Computed values

hexagonal lanthanum oxide [P-3m1], La monovacancy (V_La), charge -2, spin 1/2, about Cs symmetry, nucleus: La with 7 O at 2.31 to 2.79 Å, 2.73 Å from the atom with the most spin, mean of 2 alike
functional: PBEsol on HSE06 geometries
remark: this charge is never the stable one; the state is in doubt; the isotropic part lacks core polarization
¹³⁹La Fermi contact hyperfine coupling: -9.24 MHz
anisotropic HF constant b of ¹³⁹La (defined by A∥ = a + 2b): 6.17 MHz